Computed values

| crystal | system | method | remark | Arrhenius parameter Ea for the rate constant from the adsorbed state at 250 °C [eV] | base-10 logarithm of the unimolecular rate constant from the adsorbed state in s⁻¹ at 250 °C | lg(k_rev/s⁻¹), T = 250 °C | log10 of the reaction probability at 250 °C |
|---|---|---|---|---|---|---|---|
| methylated amorphous SiO2 (a model of SiOCH), with 2.8 Si-CH3 and 1.4 OH per nm² | reaction OH* + Hacac → acac* + H2O (Hacac = acetylacetone (enol)), 1.45 nm² cell, gas at 10 Pa | transition-state theory on optB88-vdW//r2SCAN+rVV10 | r2SCAN+rVV10 missed its lab check on sticking probabilities; a higher saddle may lie on the way; a lower path may exist; one patch of a glass that a learned potential made; the slab may have a lower form | 1.40 | -1.4 | 8.1 | -10.3 |